With HSEsol, we obtain for NiOsY2Si2Ge2 (#6) (remark: doubtful: it includes the strain energy of another functional's geometry) an enthalpy of mixing ΔH_mix from the Amm2 end members Y2OsNiGe4 and Y2OsNiSi4 of -0.036 meV/atom.